{"formula": "LaNbO4", "sg": "P2/c", "xc": "r2SCAN", "elastic modulus c11 [GPa]": 262, "elastic modulus c12 [GPa]": 98.7, "elastic modulus c13 [GPa]": 126, "elastic modulus c22 [GPa]": 180, "elastic modulus c23 [GPa]": 95.0, "elastic modulus c33 [GPa]": 241}
{"formula": "MnCoIrSn", "sg": "F-43m", "xc": "r2SCAN", "total magnetic moment per atom [Bohr magnetons per atom]": 1.28}
{"formula": "triclinic Cu10MgO26P6", "sg": "P-1, no. 2", "xc": "r2SCAN", "electron DOS effective mass [m_0]": 17, "Nc at 300 K [cm⁻³]": 1.7e+21, "energy of the next same-spin conduction band above the lowest conduction band [eV]": 0.00, "hole mass [m_0]": 38, "valence-band density-of-states effective mass [m_0]": 15, "effective density of states in the valence band at 300 K [cm⁻³]": 1.4e+21}
{"formula": "orthorhombic Pt3CaO6", "sg": "Cmmm, no. 65", "xc": "r2SCAN shifted to the HSE06 gap", "long-wavelength refractive index": 3.02, "electronic contribution to the dielectric constant": 9.10, "index of refraction n for 589 nm light": 3.42, "Δn(λ → ∞)": 0.462, "birefringence value (Δn) at λ = 589 nm": 0.210, "direct optical absorption onset E_onset at 1 μm⁻¹ [eV]": 1.39}
{"formula": "tetragonal MoWV", "sg": "I4mm, no. 107", "xc": "r2SCAN", "molybdenum electric field gradient (Vzz) [×10²¹ V/m²]": -0.13, "η of the EFG at Mo": 0.00, "absolute value of eQV_zz/h at the molybdenum nucleus [MHz]": 0.070, "highest Mo NQR frequency [MHz]": 0.021}
{"formula": "Mn5Co6As", "sg": "Immm", "xc": "r2SCAN", "mean Bader charge on manganese atoms [e]": 0.51, "mean Bader charge on cobalt atoms [e]": -0.36, "mean Bader charge on arsenic atoms [e]": -0.41}
{"formula": "monoclinic Hf5S8", "sg": "C2/m, no. 12", "xc": "r2SCAN", "σ_abs/V for a small spherical nanoparticle in water at λ = 400–700 nm [μm²/μm³]": 13, "σ_abs/V for a small spherical nanoparticle in water at λ = 700–1350 nm [μm²/μm³]": 13}
{"formula": "CaFe4(PO4)4", "sg": "P-1", "xc": "HSE06", "calculated band gap [eV]": 1.69}
{"formula": "tetragonal AlVPt2", "sg": "P4/mmm, no. 123", "xc": "r2SCAN", "interband imaginary permittivity ε″ at 3 eV": 17, "interband imaginary permittivity ε″ at 5 eV": 12}
{"formula": "monoclinic C4H12CuN2O4", "sg": "P2_1/c, no. 14", "xc": "r2SCAN+rVV10", "nitrogen electric field gradient (Vzz) [×10²¹ V/m²]": -4.14, "η of the EFG at N": 0.19, "absolute value of eQV_zz/h at the nitrogen nucleus [MHz]": 2.04, "highest N NQR frequency [MHz]": 1.63, "copper electric field gradient (Vzz) [×10²¹ V/m²]": 5.81, "η of the EFG at Cu": 0.70}
{"formula": "hexagonal Ru3VY2", "sg": "P6_3/mmc, no. 194", "xc": "r2SCAN", "ruthenium electric field gradient (Vzz) [×10²¹ V/m²]": 13.1, "η of the EFG at Ru": 0.06, "absolute value of eQV_zz/h at the ruthenium nucleus [MHz]": 146, "highest Ru NQR frequency [MHz]": 43.7}
{"formula": "tetragonal Pt7MgAs2", "sg": "I4/mmm, no. 139", "xc": "r2SCAN", "V/N [Å³ per atom]": 16.3}